1. cubic ZnLi₃ (Fm3̄m): rMGGAC density of states within about 0.2 eV of the Fermi energy 0.412 states/eV per atom, mean magnitude of the group velocity on the Fermi surface 8.132 10⁵ m/s